compound	space group	system	method	remark	result
GaAl2N3	Cm	N on Ga's site, site 2a at 0 0 0	r²SCAN with HSE06 band edges	-	number of unpaired electrons (q = +2) 0.00; number of unpaired electrons (q = +1) 1; number of unpaired electrons (q = 0) 0.00; number of unpaired electrons (q = -1) 1; number of unpaired electrons (q = -2) 0.00; number of unpaired electrons (q = -3) 1
monoclinic AlNbO4	C2/m, #12	substitutional fluorine on the oxygen site (F_{O}), atomic position 4i: 0.37, 0, 0.81	r²SCAN with HSE06 band edges	further charges may be stable	number of unpaired electrons (q = +1) 0.00; number of unpaired electrons (q = 0) 1
Li2Pt(IO3)6	P3, #143	interstitial oxygen (O_{i})	r²SCAN with HSE06 band edges	-	number of unpaired electrons (q = +2) 2; number of unpaired electrons (q = 0) 0.00; number of unpaired electrons (q = -2) 0.00
BaGaAlTe4	P4/nbm, #125	substitutional silicon on the gallium site (Si_{Ga})	r²SCAN+rVV10 with HSE06 band edges	-	number of unpaired electrons (q = +1) 0.00; number of unpaired electrons (q = 0) 1
BaIn2Se4	Fddd	Se vacancy, site 32h at 0.0 0.25 0.66	r²SCAN+rVV10 with HSE06 band edges	further charges may be stable	number of unpaired electrons (q = +2) 0.00; number of unpaired electrons (q = 0) 0.00; number of unpaired electrons (q = -1) 1; number of unpaired electrons (q = -2) 0.00
monoclinic GeP	C2/m, #12	substitutional carbon on the phosphorus site (C_{P}), atomic position 4i: 0.34, 0, 0.32	r²SCAN+rVV10 with HSE06 band edges	-	number of unpaired electrons (q = 0) 1; number of unpaired electrons (q = -1) 0.00
ordered Mg0.5Hg0.25Cd0.25Se	I-42m, #121	substitutional lithium on the mercury site (Li_{Hg})	r²SCAN+rVV10 with HSE06 band edges	further charges may be stable	number of unpaired electrons (q = 0) 1; number of unpaired electrons (q = -1) 0.00
Dy2OS2	P2_1/c, #14	substitutional fluorine on the oxygen site (F_{O})	r²SCAN with HSE06 band edges	further charges may be stable	number of unpaired electrons (q = +1) 0.00; number of unpaired electrons (q = 0) 1
PdGeSeS2	C2/m, #12	germanium on the palladium site (Ge_{Pd})	r²SCAN+rVV10 with HSE06 band edges	further charges may be stable	number of unpaired electrons (q = +1) 1; number of unpaired electrons (q = 0) 0.00
Hg2GeO4	Fddd	Al on Ge's site	r²SCAN+rVV10 with HSE06 band edges	further charges may be stable	number of unpaired electrons (q = 0) 1; number of unpaired electrons (q = -1) 0.00
ordered Mg0.5Cd0.5SiAs2	I-4, #82	silicon-site vacancy (V_{Si}), Wyck. 2d, x/a = 0, y/b = 0.5, z/c = 0.75	r²SCAN with HSE06 band edges	further charges may be stable	number of unpaired electrons (q = +2) 0.00; number of unpaired electrons (q = +1) 1; number of unpaired electrons (q = 0) 0.00; number of unpaired electrons (q = -3) 1; number of unpaired electrons (q = -4) 0.00
Ba3CdTa2O9	P-3m1	La on Ba's site, site 2d at 1/3 2/3 0.34	r²SCAN with HSE06 band edges	further charges may be stable	number of unpaired electrons (q = +1) 0.00; number of unpaired electrons (q = 0) 1